[r²SCAN+rVV10] LaNi2SiSn (I4mm), Ga on the Si site (GaSi), 1-in-5 replacement: ΔE_sub = 0.4 eV